Pd5AlGe (P4/mmm, #123) by r²SCAN => n(Pd 4d) per atom summed over filled states 9.3, normalized first moment of the occupied Pd 4d projected density of states about E_F -2.84 eV, n(Al 3p) per atom summed over filled states 1.9, normalized first moment of the occupied Al 3p projected density of states about E_F -3.71 eV, n(Ge 4s) per atom summed over filled states 1.4, normalized first moment of the occupied Ge 4s projected density of states about E_F -9.28 eV
LaOs2Si2 (I4/mmm) by r²SCAN => bare Drude plasma energy 4.24 eV, minimum Drude plasma frequency over polarization directions 3.47 eV, lowest plasmon energy 16.52 eV, absorptance averaged over the solar spectrum in the opaque limit 52 %, VLT (10 nm film) 38 %, spectral width of the hyperbolic regime 0.00 eV
La2ScMg5 (I4/mmm, #139) by r²SCAN => color coordinate L* 84, CIE a* -3, b* coordinate in CIELAB colour space 2, CIELAB chroma C* 4
Y2Hf2O5Se2 (I4/mmm) by r²SCAN => n(Y 4d) per atom summed over filled states 1.4, normalized first moment of the occupied Y 4d projected density of states about the VBM -3.22 eV, n(Hf 5d) per atom summed over filled states 1.7, normalized first moment of the occupied Hf 5d projected density of states about the VBM -5.21 eV, n(O 2p) per atom summed over filled states 4.9, normalized first moment of the occupied O 2p projected density of states about the VBM -4.40 eV
SrZn2(AsO4)2 (P21/c, #14) by r2SCAN + spin-orbit coupling => hole-band spin splitting 0.00 meV, k-linear spin-splitting coefficient of the valence band 0.00 eV Å, CB spin splitting 0.00 meV, SOC-induced spin-splitting parameter α (conduction band) 0.00 eV Å
C5H11N13O7 (P-1) by r2SCAN+rVV10 shifted to the HSE06 gap => direct absorption edge (α = 1 μm⁻¹) 3.54 eV, calculated absorption onset relative to the band gap 0.01 eV, direct absorption edge (α = 10 μm⁻¹) 3.59 eV, direct absorption coefficient at 589 nm 0.00 per μm, ideal PCE at 0.5 μm absorber thickness (direct transitions only) 1.0 %
K2UGeS4 (P2/m, #10) by r2SCAN+rVV10 => absolute local spin moment on U including SOC 1.79 μB
Na3CaIn3Cl8 (R-3m, #166) by r2SCAN+rVV10 => avg. Bader vol. (Na) 9.1 Å3, avg. Bader vol. (Ca) 12.9 Å3, avg. Bader vol. (In) 30.3 Å3, avg. Bader vol. (Cl) 33.8 Å3
Cd2(CN2)F2 (C2/m) by r²SCAN => conduction-band density-of-states effective mass 0.66 m₀, conduction band effective density of states N_c at 300 K 1.4e+19 cm⁻³, gap to the next-higher conduction band 2.10 eV, effective mass (holes) 1.5 m₀, valence-band density-of-states effective mass 2.8 m₀, effective DOS N_v (T = 300 K) 1.1e+20 cm⁻³
HfP2S8 (P-4n2, #118) by r2SCAN+rVV10 => nearest-neighbour bond length d(P–S) 1.99 Å, S–S nearest-neighbor distance 2.07 Å, nearest-neighbour bond length d(Hf–S) 2.59 Å
Mg2In6Sn (P-1, #2) by r²SCAN => spectral width of the hyperbolic regime 0.00 eV, mean ε2 over 800–2500 nm (interband only, no Drude term) 87
Hf10RuSb5 (I422, #97) by r²SCAN => ħω_p 2.19 eV, root-mean-square Fermi velocity 2.90 ×10⁵ m/s, interconnect figure of merit ρλ 32.5 ×10⁻¹⁶ Ω m², minimum unscreened plasma frequency 1.52 eV, ω_p,max 3.12 eV, product of bulk resistivity and mean free path (ρ_0λ) along the optimal axis 17.0 ×10⁻¹⁶ Ω m²
Sr11Ru4O24 (I41/a, #88) by r²SCAN => effective mass of electrons 15.00 m₀
Zr3Pt12Al (P4/mmm, #123) by r²SCAN => density of states at the Fermi level 0.27 per eV per atom
Ba2EuTaO6 (R-3) by r²SCAN => Pugh's ratio B/G 2.86, longitudinal sound velocity 5.19 km/s, v_t 2.53 km/s, Debye-averaged speed of sound 2.85 km/s, Debye temp. 340 K, glass limit of κ_lat 0.92 W/mK
Ti3Zn4Ga2 (C2/m) by r²SCAN => C46 3.0 GPa
RbTlCaCl4 (I4mm, #107) by r2SCAN+rVV10 => mean atomic volume 31.9 Å³/atom
Ba6Co5O15 (P1, #1) by r2SCAN+U => T_ord (mean field) 88 K, Weiss constant θ -53 K
AgCu2CoF8 (C2) by r2SCAN+U+rVV10 => average Ag Bader charge 1.28 e, average Cu Bader charge 1.46 e, average Co Bader charge 1.57 e, average F Bader charge -0.72 e
Na3Ca(CO3)(PO4) (P21/m, #11) by r2SCAN shifted to the HSE06 gap => RI at 589 nm (along b) 1.51, refractive index at 589 nm for light polarized at 17° to a 1.57, 589 nm refractive index for polarization 16° off the c-axis 1.58
LaCuTeS (R-3m) by r2SCAN+rVV10 => avg. Bader vol. (La) 21.5 Å3, avg. Bader vol. (Cu) 16.6 Å3, avg. Bader vol. (Te) 35.6 Å3, avg. Bader vol. (S) 28.6 Å3
Sc5ZrIn4 (P4/mmm) by r²SCAN => n(In 5p) per atom summed over filled states 2.5, normalized first moment of the occupied In 5p projected density of states about E_F -2.52 eV
PtAuZn2 (I4/mmm) by r²SCAN => reflectance dip wavelength 420 nm, reflectivity at the dip wavelength 43 %
CaLaCu2O5 (P4/mmm) by r²SCAN => n(La 5d) per atom summed over filled states 1.1, normalized first moment of the occupied La 5d projected density of states about E_F -3.34 eV, n(La 4f) per atom summed over filled states 0.2, normalized first moment of the occupied La 4f projected density of states about E_F -2.41 eV, n(Cu 3d) per atom summed over filled states 9.1, normalized first moment of the occupied Cu 3d projected density of states about E_F -3.29 eV